Calculated properties

Q: What does MN12-SX give for SrPbGeSe4 in Ama2?
A: The theoretical direct band gap is 2.224 eV and the median optical transition energy is 4.931 eV.

Q: What does PBEsol give for Sn2HfS4Se2 in C2/m?
A: The theoretical direct band gap is 0.465 eV.

Q: What does PBEsol0 give for Pb2TiO3F2 in P4/nmm?
A: The theoretical direct band gap is 5.177 eV.

Task: estimate the PBE0-1/3 result for Na2SnTe3 in Cmc21.
Answer: theoretical direct band gap 2.883 eV